First-principles data

Calculations on the O atom (of those within 4 Å) whose 1s level changes most at an O vacancy (charge +2) in amorphous InGaZnO4 (cooled at 3 K/ps) with LAK on r2SCAN geometries (remark: such values missed their lab check; a learned potential made the glass; some sites aren't minima in HSE06; some sites include a lasting rearrangement of the glass) yield a mean absolute nuclear quadrupole coupling constant C_Q of oxygen-17 across 28 sites of 3.67 MHz, a smallest absolute ¹⁷O NQCC (C_Q) of 28 oxygen sites of 1.67 MHz, a maximum magnitude of the ¹⁷O quadrupolar coupling constant C_Q over 28 sites of 6.43 MHz, a 1σ dispersion in the magnitude of C_Q (e²qQ/h) for ¹⁷O over 28 sites of 1.33 MHz, a mean absolute ¹⁷O NQCC (C_Q) for the 3 sites with a first coordination shell of 2 In and 2 Ga of 2.31 MHz and a size of the quadrupole coupling C_Q of ¹⁷O (mean over the 3 sites where it's bonded to 2 In, 1 Ga and 1 Zn) of 2.38 MHz.